Tl2CuNbS4 (C2/c)
functional: DFT-r2SCAN
formation energy per atom: -0.78 eV/atom

ZnGeAsP (Cc)
functional: r2SCAN+rVV10
formation energy per atom: -0.24 eV/atom